Calculated properties

According to r2SCAN meta-GGA, AgCrTeF<sub>2</sub> [P4/mmm] (↑↑↓ spin order) (remark: doubtful) has a relative energy (ferromagnetic start = 0) of 63.20 meV per Cr atom. At the AM05 level, Ta<sub>4</sub>Cr<sub>3</sub>C<sub>7</sub> [R3] (magnetic moments in a 120° arrangement) (remark: doubtful: it includes the strain energy of another functional's geometry) shows a relative energy (ferromagnetic start = 0) of -44.59 meV per Cr atom. According to BEEF-vdW, CrPd6Zn [P4/mmm] (spins up-up-down) (remark: doubtful) has a relative energy (ferromagnetic start = 0) of -38.65 meV per Cr atom. At the DFT-LDA level, Zr2Ti2CrN5 [Cm] (spins 120° spiral) (remark: doubtful: it includes the strain energy of another functional's geometry) shows a relative energy (ferromagnetic start = 0) of 147.4 meV per Cr atom. At the r2SCAN meta-GGA level, Sc<sub>2</sub>CrAuC [Cmmm] (magnetic ordering: 120° spiral) (remark: doubtful) shows a relative energy (ferromagnetic start = 0) of 26.14 meV per Cr atom. At the HSE06 hybrid DFT level, CrCo<sub>3</sub>Sb<sub>4</sub> [P-3m1] (↑↑↓ spin order) (remark: doubtful) shows a relative energy (ferromagnetic start = 0) of 183.9 meV per Cr atom. At the DFT-LDA level, CrWN<sub>2</sub> [R3m] (↑↑↓ spin order) (remark: doubtful: it includes the strain energy of another functional's geometry) shows a relative energy (ferromagnetic start = 0) of -35.53 meV per Cr atom. At the DFT-LDA level, CaCrNiAs2 [I-4m2] (spins 120° spiral) (remark: doubtful) shows a relative energy (ferromagnetic start = 0) of -1.725 meV per Cr atom. According to HSE06 hybrid DFT, BaCrF<sub>6</sub> [Fm-3m] (magnetic ordering: 120° spiral) (remark: doubtful: it includes the strain energy of another functional's geometry) has a relative energy (ferromagnetic start = 0) of -815.5 meV per Cr atom.